Computed values

BiFeO3 (R3m, no. 160) | DFT-PBE (remark: doubtful: it includes the strain energy of another functional's geometry) | energy relative to the R3c structure 23.93 meV/atom